Computed values

PET-OMAD-S (machine-learned potential) gives V10CuAu (C2/m) a transverse speed of sound in a polycrystal of 2.773 km/s and an elastic Debye temperature of 393.2 K. optB86b-vdW predicts that a (11-20) film of PbTe (about 11 Å thick, with Hg for the outermost Pb) has a computed band gap of 0.2 eV.